First-principles data

Crystal, Space group, Functional, Result
triclinic C₈H₅Cl₂NO₂S₄, "P1̄, triclinic", r²SCAN+rVV10, electron density-of-states effective mass 8.9 mₑ; conduction band effective density of states N_c at 300 K 6.6e+20 cm^-3; energy separation to the next conduction band 0.00 eV; m_h 3.6 mₑ; m_dh* 4.2 mₑ; hole effective density of states (Nv) at 300 K 2.1e+20 cm^-3
triclinic KPH₂Cl₈, "P1̄, triclinic", r²SCAN+rVV10, effective mass of electrons 3.10 mₑ
orthorhombic PtY₃N, "Cmcm, orthorhombic", r2SCAN, interstitial electron count per f.u. 0.05
hexagonal Rh₃MgB₂, "P6/mmm, hexagonal", r2SCAN, mean atomic volume 12.5 Å3/atom
Th(BH4)3, Fm-3c, HSE06, calculated electronic band gap 0.00 eV
tetragonal PdIr₂ScB, "P4/mmm, tetragonal", r2SCAN, mean Bader basin volume V_Bader of Sc 10.1 Å3; mean Bader basin volume V_Bader of Ir 19.4 Å3; mean Bader basin volume V_Bader of Pd 16.3 Å3; mean Bader basin volume V_Bader of B 5.7 Å3
Rb5PdO2I, P4/mmm, r²SCAN+rVV10, mean atomic volume 32.2 Å3/atom
tetragonal GaRh₄Mg₂Si, "P4/mmm, tetragonal", r2SCAN, volume-normalized absorption cross section of a small nanosphere in water (400–700 nm) 18 μm²/μm³; volume-normalized absorption cross section of a small nanosphere in water (700–1350 nm) 5.9 μm²/μm³